Computed values

Crystal & Space group & Case & measured & Functional & Remark & Result \\
\hline
tetragonal GdKNaO$_5$Ta(111) slab & P4/nmm & slab: large & - & the study of adsorption in HSE06+D4 (starting from r²SCAN's structures) & - & HSE06-D4 adsorption energy of OH 0.92 eV \\
trigonal ordered Ga$_{0.5}$Al$_{0.5}$N & P3m1 & - & - & r²SCAN+rVV10 & - & ρ 4.77 g/cm^3; formation energy ΔE$_{cp}$ relative to the most competing phases 8 meV atom⁻¹; energy of cohesion 5.28 eV atom⁻¹ \\
In2GeTe & I-42d & (110) surface & - & the study of adsorption in HSE06+D4 (starting from r²SCAN+rVV10's structures) & - & HSE06-D4 E$_{ad}$ of H 0.19 eV \\
monoclinic NdO$_4$Sb & C2/c & - & - & hybrid DFT (HSE06) & 4f levels left out & calculated band-gap energy 4.1 eV \\
cubic GeLa$_{32}$N$_{31}$ & Pm$\bar{3}$m & - & - & DFT (r2SCAN) & - & ρ 6.78 g/cm^3; formation energy ΔE$_{cp}$ relative to the most competing phases 55 meV atom⁻¹; energy of cohesion 5.80 eV atom⁻¹; DOS(E$_F$) 0.17 per eV per atom \\
NdCoSi & P4/nmm & - & - & DFT (r2SCAN) & - & formation energy per atom -0.7 eV atom⁻¹ \\
orthorhombic C$_5$Y$_4$ & Pbam & dilute solid solution of hydrogen & - & DFT (r2SCAN) & - & C-site substitutional solution enthalpy of H 0.11 eV; E$_{sol}$(H_C) at the solubility limit 1.21 eV; H_C defect relaxation volume ΔV$_{rel}$ -3.7 Å^3 \\
monoclinic BiIn$_3$Se(001) slab & P2$_1$/m & - & - & DFT (r2SCAN) & on (001), nearest to In and Se & E$_a$(H$_2$(g) dissociative adsorption, r2SCAN) 1.3 eV; DFT-r2SCAN energy of side-by-side H$_2$ dissociation products 1.01 eV; transition-state energy E$_{TS}$ for dissociative adsorption of H$_2$ (r²SCAN) 1.25 eV \\
orthorhombic LiMgO$_4$P & Pnma & - & - & DFT (r2SCAN) & - & formation energy per atom -2.8 eV atom⁻¹ \\
rhombohedral KTe$_2$Y(10$\bar{1}$4) slab & R$\bar{3}$m & - & - & DFT (r2SCAN) & - & surface energy per unit area 0.3 J/m² \\
Pb4Sn11MoTe16 & I4/mmm & - & - & r²SCAN+rVV10 & - & net magnetic moment μ 0.1 μB/atom \\
β-F$_3$Y & - & - & density = 5.07 g/cm³, cohesive energy = 6.14 eV per atom (heats of formation) & DFT (r2SCAN) & - & ρ 5.06 g/cm^3; formation energy ΔE$_{cp}$ relative to the most competing phases -1051 meV atom⁻¹; energy of cohesion 6.18 eV atom⁻¹ \\
monoclinic Sc$_6$Se$_5$Si & C2/m & - & - & DFT (r2SCAN) & - & mean atomic volume 21 Å³ per atom \\
triclinic ordered Sb$_2$Se$_{2.625}$S$_{0.375}$ & P$\bar{1}$ & Ni interstitial (Ni$_{\mathrm{i}}$) & - & the study of a defect in HSE06 (in r²SCAN+rVV10's lattice) & - & depth of the defect donor level from the conduction band edge (HSE06 hybrid functional) 0.25 eV; deepest defect energy level above the VBM or below the CBM, whichever is closer (DFT-HSE06) 0.74 eV \\
Na3Ir4Ge4 & I-43m & - & - & DFT (r2SCAN) & - & mean atomic volume 19 Å³ per atom \\
orthorhombic Hf$_2$NSnZr & Cmcm & - & - & DFT (r2SCAN) & - & mean atomic volume 18 Å³ per atom \\
monoclinic Ca$_7$NbO$_{32}$Sn$_{16}$ & Cm & - & - & DFT (r2SCAN) & - & formation energy per atom -2.0 eV atom⁻¹ \\
gamma-Li$_3$PS$_4$ & - & - & Li3PS4 (amorphous): Young's modulus = 17 GPa (75Li2S-25P2S5 glass, approximate, compression stress-strain curve) & DFT (r2SCAN) & - & G-modulus 15 GPa; Young's modulus 38 GPa \\
cubic Be$_{32}$ClSe$_{31}$ & P$\bar{4}$3m & - & - & DFT (r2SCAN) & - & net magnetic moment μ 0.0 μB/atom \\
orthorhombic As$_2$Sc$_5$Se$_2$ & Cmce & - & - & DFT (r2SCAN) & - & maximum magnetic moment on an individual atom 0.33 μB; μ_0M_s 0.00 T; modulus of the electron spin polarization P(E$_F$) 0.00 %; energy of the lowest non-ferromagnetic order relative to the ferromagnetic state -7 meV per magnetic atom \\
wurtzite TeZn(11$\bar{2}$0) slab & - & - & - & the study of adsorption in HSE06 (starting from r²SCAN's structures) & - & E$_{ads}$ of CO (HSE06) -0.16 eV \\
monoclinic GeTe$_3$Y & P2$_1$/m & - & - & DFT (r2SCAN) & - & net magnetic moment μ 0.0 μB/atom \\
monoclinic O$_9$Sc$_2$Ti$_3$ & C2/m & - & - & hybrid DFT (HSE06) & - & calculated smallest valence-to-conduction band separation at the same k-point 3.12 eV \\
monoclinic Ba$_{15}$CdF$_{24}$O$_4$ & Cm & - & - & PBE0 & - & ρ 4.81 g/cm^3; formation energy ΔE$_{cp}$ relative to the most competing phases 59 meV atom⁻¹ \\